First-principles data

| Compound | Space group | Case | Theory | Electronic density of states near the Fermi level (within about 0.4 eV) [states/eV per atom] |
|---|---|---|---|---|
| MoTi2Al3 | Pm | - | MS-PBEl | 0.717 |
| BaIrCu | C2/m | - | BEEF-vdW | 0.494 |
| AlB2-type TiB2 | P6/mmm | niobium-on-titanium substitution, x_Nb = 12.5% | LDA (VWN) | 0.178 |
| Hf3Zr6N | Cmc21 | - | r2SCAN meta-GGA | 0.735 |